SnGe3S2Se2 [Pm], S_i^{0} center, 32-site supercell, all Δμ = 0 relative to the elemental phases; rVV10; formation energy: 0.80 eV
In3As2Sb [P3m1], neutral As vacancy (site 1 of 4), 36-atom cell, from the pure elements; SevenNet-l3i5+D3(BJ) (machine-learned potential); formation energy: 1.91 eV
BiNbLi2O6 [R3], Nb_Bi^{0} center, 40-site supercell, all Δμ = 0 relative to the elemental phases; DFT-r2SCAN (remark: doubtful: it includes the strain energy of another functional's geometry); formation energy: -7.19 eV
CSi3 [R3m], neutral Si vacancy (next to 4 Si), 28-atom cell, Si-rich; DFT-PBE (remark: doubtful: it includes the strain energy of another functional's geometry); formation energy: -1.96 eV
HfZrO4 (HZO) [I41/a], v_O^{0} center, 24-site supercell, all Δμ = 0 relative to the elemental phases; MACE-MPA-0 (machine-learned potential); formation energy: 5.86 eV
Ni [Fm-3m], neutral Ni interstitial, 27-atom cell, from the pure elements; PET-OMat-S (machine-learned potential); formation energy: 5.66 eV
Sb2S3 (antimony trisulfide) [R-3m], v_S^{0} center (3-fold site), 35-atom supercell, S-rich conditions; PBE+D3(BJ); formation energy: 1.55 eV
GeSi7 [P-43m], Cu_i^{0} center, 32-atom supercell, Si-rich conditions; DFT-r2SCAN (remark: doubtful: it includes the strain energy of another functional's geometry); formation energy: 1.82 eV